NaMgBO3 (C2/c), point defect Ge(B), 1 in 6 / DFT (PBE) / lattice constant a 5.168 Å / lattice constant b 8.973 Å / lattice constant c 5.644 Å / mean distance from the doped site to its 3 nearest neighbours 1.770 Å / change in volume per atom 5.312 %
CdZnIn4O8 (I-4m2), point defect N(O) (next to 3 In and 1 Zn), 1 in 16 / DFT (PBEsol) / lattice constant a 6.401 Å / lattice constant c 9.073 Å / mean distance from the doped site to its 4 nearest neighbours 2.161 Å / change in volume per atom 0.298 %
BiSbTe3, sheet / DFT (PBEsol) / lattice constant a 4.279 Å / lattice constant b 7.426 Å / height between the outermost atoms 7.433 Å
Ga2S2Te (I41md) / DFT (r2SCAN) / lattice constant a 7.139 Å / lattice constant c 10.23 Å
Ag2Al5 (R-3m), Cd substituting for Al (site 1 of 3), 20% Cd / DFT (PBEsol) / lattice constant a 2.908 Å / lattice constant c 48.66 Å / mean distance from the doped site to its 12 nearest neighbours 2.951 Å / change in volume per atom 4.377 %
CdAl4O7 (C2/c), Hg substituting for Al (site 2 of 2), 6.25% Hg / DFT (r2SCAN) / lattice constant a 12.83 Å / lattice constant b 8.971 Å / lattice constant c 5.405 Å / mean distance from the doped site to its 4 nearest neighbours 2.179 Å / change in volume per atom 2.190 %
SrCaTi2O6 (I-42m), point defect La(Sr), 1 in 4 / DFT (PBE) / lattice constant a 5.482 Å / lattice constant c 7.885 Å / mean distance from the doped site to its 12 nearest neighbours 2.730 Å / change in volume per atom 0.331 %
TaPbS2 (P63/mmc) / DFT (PBEsol) / lattice constant a 3.326 Å / lattice constant c 17.78 Å [experimental value: a = 3.32 Å (hexagonal)]
tungsten phosphide, (100) thin film, about 9 Å thick / DFT (PBE) / lattice constant a 3.269 Å / lattice constant b 6.251 Å / mean distance to the nearest neighbour 2.451 Å / height between the outermost atoms 7.495 Å
Au2Ag3Cu3 (P4mm) / DFT (PBEsol) / lattice constant a 3.934 Å / lattice constant c 7.649 Å
corundum-type indium oxide (R-3c), point defect Pb(In), 1 in 12 / DFT (PBEsol) / lattice constant a 5.555 Å / lattice constant c 14.62 Å / mean distance from the doped site to its 6 nearest neighbours 2.295 Å / change in volume per atom 1.859 %
In3AlO6 (R3), point defect Sn(In) (site 1 of 3), 1 in 12 / DFT-LDA / lattice constant a 5.309 Å / lattice constant c 13.92 Å / mean distance from the doped site to its 6 nearest neighbours 2.104 Å / change in volume per atom 0.515 %
SnSi3Ge4 (P-43m) / DFT (r2SCAN) / lattice constant a 5.686 Å
TaTi3Si4 (Pmmm) / DFT (PBEsol) / lattice constant a 3.566 Å / lattice constant b 4.302 Å / lattice constant c 7.548 Å
aluminum tantalate (I41md), point defect Nb(Ta), 1 in 6 / DFT (r2SCAN) / lattice constant a 6.469 Å / lattice constant c 5.919 Å / mean distance from the doped site to its 6 nearest neighbours 1.986 Å / change in volume per atom -0.038 %
tetragonal perovskite strontium hafnate / DFT (PBEsol) / lattice constant a 5.708 Å / lattice constant c 8.250 Å / density 7.763 g/cm³ / mean distance to the nearest neighbour 2.170 Å / mean distance from Hf to its 6 nearest neighbours 2.065 Å [experimental value: SrHfO3 (orthorhombic perovskite, Pnma): density 7.6 g/cm³]
TaNbN2 (Pmm2), point defect C(N) (next to 4 Nb and 2 Ta), 12.5% C / DFT (PBEsol) / lattice constant a 2.859 Å / lattice constant b 2.941 Å / lattice constant c 5.097 Å / mean distance from the doped site to its 6 nearest neighbours 2.214 Å / change in volume per atom 0.574 %
TaZrN, (100) thin film, about 8 Å thick / DFT (PBEsol) / lattice constant a 3.079 Å / lattice constant b 9.157 Å / mean distance to the nearest neighbour 2.115 Å / height between the outermost atoms 6.145 Å
C16 Zr2Fe, point defect Al(Fe), 1 in 8 / DFT (r2SCAN) / lattice constant a 6.318 Å / lattice constant c 5.694 Å / mean distance from the doped site to its 10 nearest neighbours 2.832 Å / change in volume per atom 2.071 %
InGaAsSb (R3m) / DFT (PBE) / lattice constant a 4.386 Å / lattice constant c 43.15 Å
W2Mo2Se7Te (Cm), point defect Bi(Te), 1 in 4 / r²SCAN+D3(BJ) / lattice constant a 27.21 Å / lattice constant b 3.314 Å / lattice constant c 5.769 Å / mean distance from the doped site to its 3 nearest neighbours 2.875 Å / change in volume per atom 0.212 %
MgAl2 (I41/amd), Si substituting for Al, under +1.5% of biaxial strain in the (001) plane, 1 in 16 / DFT (PBEsol) / lattice constant a 5.476 Å / lattice constant c 7.468 Å / mean distance from the doped site to its 6 nearest neighbours 2.658 Å / change in volume per atom -0.480 %
Pt2STe (R3m) / PBE+D3(BJ) / lattice constant a 3.757 Å / lattice constant c 19.20 Å / density 11.68 g/cm³ / mean distance to the nearest neighbour 2.467 Å / mean spacing of the layers 6.399 Å
Ir2P (Fm-3m), Mn substituting for Ir, 1 in 16 / DFT (PBE) / lattice constant a 5.586 Å / mean distance from the doped site to its 4 nearest neighbours 2.468 Å / change in volume per atom -0.235 %